{"compound": "ScPt5", "space_group": "P6/mmm", "method": "DFT (r2SCAN)", "formation energy [eV/atom]": -0.54}
{"compound": "NiPt2I9", "space_group": "P321", "method": "DFT (r2SCAN)", "remark": "doubtful: it includes the strain energy of another functional's geometry", "formation energy [eV/atom]": -0.19}
{"compound": "Fe3CoPtNi", "space_group": "Amm2", "method": "AM05", "density of states within about 0.4 eV of the Fermi level [states/eV per atom]": 1.115, "spin polarisation near the Fermi level [%]": -22.21, "largest spin moment on one atom [μB]": 2.608}
{"compound": "Sr3Ca5", "space_group": "Cmmm", "system": "La_Ca defect (site 2 of 3), on 1 of 20 sublattice sites", "method": "DFT (r2SCAN)", "lattice constant a [Å]": 11.54, "lattice constant b [Å]": 11.57, "lattice constant c [Å]": 5.718, "mean distance from the doped site to its 12 nearest neighbours [Å]": 4.057, "change in volume per atom [%]": -0.347}